Computed values

a dielectric-dependent hybrid+SOC predicts that a NaNbO₃/AgNbO₃ heterostructure grown on SrTiO₃(001) has a hole barrier from the first layer into the second of -1.01 eV, a theoretical first layer's gap of 3.48 eV and a theoretical second layer's gap of 2.18 eV.
a dielectric-dependent hybrid+SOC predicts that CaHfO3/AgNbO3 on SrTiO3(001) has a hole barrier from the first layer into the second of -1.24 eV, a theoretical first layer's gap of 6.71 eV and a theoretical second layer's gap of 2.18 eV.
a dielectric-dependent hybrid+SOC predicts that a β-In0.25Al0.75GaO3/β-Ga1.5Al0.5O3 heterostructure grown on β-Ga1.5Al0.5O3(001) (remark: this method failed a lab check: barrier for holes) has a hole barrier from the first layer into the second of -0.0223 eV.
a dielectric-dependent hybrid+SOC predicts that a β-Ga₁.₇₅Al₀.₂₅O₃/β-Ga₀.₅Al₁.₅O₃ heterostructure grown on β-Al₀.₅Ga₁.₅O₃(001) (remark: this method failed a lab check: barrier for holes) has a hole barrier from the first layer into the second of 0.274 eV.
a dielectric-dependent hybrid+SOC predicts that a β-Al₀.₂₅In₀.₂₅Ga₁.₅O₃/β-Ga₀.₅Al₁.₅O₃ heterostructure grown on β-Al₀.₅Ga₁.₅O₃(010) (remark: this method failed a lab check: barrier for holes) has a hole barrier from the first layer into the second of 0.161 eV.
a dielectric-dependent hybrid+SOC gives a SrTi₀.₇₅Zr₀.₂₅O₃/SrGeO₃ heterostructure grown on NdGaO₃(001) a hole barrier from the first layer into the second of -0.144 eV, a theoretical first layer's gap of 3.82 eV and a theoretical second layer's gap of 2.32 eV.
HSE06+SOC gives In0.125Ga0.875N/In0.25Ga0.75N on GaN(10−10) (remark: this method failed a lab check: barrier for holes) a hole barrier from the first layer into the second of -0.0509 eV.
a dielectric-dependent hybrid+SOC gives Ba0.5Pb0.5TiO3/KTa0.5Sb0.5O3 on Ba0.5Pb0.5TiO3(001) a hole barrier from the first layer into the second of 1.40 eV, a theoretical first layer's gap of 2.55 eV and a theoretical second layer's gap of 5.14 eV.
HSE06+SOC predicts that In0.3125Ga0.6875P/Cd0.0625Mg0.9375S on Ge(110) has a hole barrier from the first layer into the second of 2.06 eV, a theoretical first layer's gap of 1.93 eV and a theoretical second layer's gap of 4.26 eV.
HSE06+SOC gives In0.625Ga0.375As0.6875P0.3125/In0.5Al0.5As0.375P0.625 on InP(001) a hole barrier from the first layer into the second of 0.317 eV and a theoretical first layer's gap of 0.810 eV.
a dielectric-dependent hybrid+SOC gives a La₀.₅Bi₀.₅Al₀.₂₅Sc₀.₇₅O₃/NaSbO₃ heterostructure grown on SrTiO₃(001) a hole barrier from the first layer into the second of 1.58 eV, a theoretical first layer's gap of 3.63 eV and a theoretical second layer's gap of 3.31 eV.
a dielectric-dependent hybrid+SOC gives β-Al0.25In0.25Ga1.5O3/β-Ga2O3 on β-Ga2O3(−201) (remark: this method failed a lab check: barrier for holes) a hole barrier from the first layer into the second of 0.0981 eV.
HSE06+SOC predicts that an In₀.₃₁₂₅Al₀.₄₃₇₅Ga₀.₂₅N/AlN heterostructure grown on Al₀.₁₈₇₅Ga₀.₈₁₂₅N(0001) (remark: this method failed a lab check: barrier for holes) has a hole barrier from the first layer into the second of 0.687 eV.
HSE06+SOC gives an In₀.₈₇₅Ga₀.₁₂₅As₀.₄₃₇₅P₀.₅₆₂₅/In₀.₃₁₂₅Al₀.₆₈₇₅As₀.₈₇₅P₀.₁₂₅ heterostructure grown on InP(001) a hole barrier from the first layer into the second of 0.0992 eV and a theoretical first layer's gap of 0.939 eV.
HSE06+SOC gives a Ge/Zn₀.₂₅Cd₀.₂₅Mg₀.₅S heterostructure grown on GaAs(110) a hole barrier from the first layer into the second of 2.52 eV, a theoretical first layer's gap of 0.711 eV and a theoretical second layer's gap of 3.41 eV.
HSE06+SOC gives Al0.6875Ga0.3125N/GaN on In0.0625Al0.9375N(0001) (remark: this method failed a lab check: barrier for holes) a hole barrier from the first layer into the second of -0.600 eV.
HSE06+SOC predicts that an In₀.₄₃₇₅Ga₀.₅₆₂₅As₀.₆₂₅P₀.₃₇₅/Al₀.₅₆₂₅In₀.₄₃₇₅P heterostructure grown on GaAs(001) has a hole barrier from the first layer into the second of 0.744 eV and a theoretical first layer's gap of 1.20 eV.
a dielectric-dependent hybrid+SOC gives NaSbO3/Ba0.5Sr0.5TiO3 on SrTiO3(001) a hole barrier from the first layer into the second of -1.13 eV, a theoretical first layer's gap of 3.31 eV and a theoretical second layer's gap of 3.30 eV.
HSE06+SOC predicts that a Ga₀.₁₈₇₅Al₀.₈₁₂₅N/Ga₀.₈₁₂₅Al₀.₁₈₇₅N heterostructure grown on AlN(0001) (remark: this method failed a lab check: barrier for holes) has a hole barrier from the first layer into the second of -0.646 eV.
a dielectric-dependent hybrid+SOC predicts that an AgTaO₃/NaSbO₃ heterostructure grown on LaAl₀.₇₅Ga₀.₂₅O₃(001) has a hole barrier from the first layer into the second of 1.87 eV, a theoretical first layer's gap of 2.93 eV and a theoretical second layer's gap of 3.94 eV.
a dielectric-dependent hybrid+SOC gives a NaTaO₃/AgTaO₃ heterostructure grown on LaGaO₃(001) a hole barrier from the first layer into the second of -0.931 eV, a theoretical first layer's gap of 4.48 eV and a theoretical second layer's gap of 3.27 eV.
HSE06+SOC gives an AlP₀.₃₇₅As₀.₆₂₅/Zn₀.₅Hg₀.₅S heterostructure grown on Ge(110) a hole barrier from the first layer into the second of 0.513 eV, a theoretical first layer's gap of 1.99 eV and a theoretical second layer's gap of 1.57 eV.
a dielectric-dependent hybrid+SOC predicts that Ca0.5Pb0.5SnO3/NaSbO3 on SrTiO3(001) has a hole barrier from the first layer into the second of 1.64 eV, a theoretical first layer's gap of 3.51 eV and a theoretical second layer's gap of 3.31 eV.
HSE06+SOC gives a Ga₀.₆₂₅In₀.₃₇₅As/Al₀.₃₇₅In₀.₆₂₅P heterostructure grown on In₀.₂₅Ga₀.₇₅As(001) a hole barrier from the first layer into the second of 0.680 eV and a theoretical first layer's gap of 0.770 eV.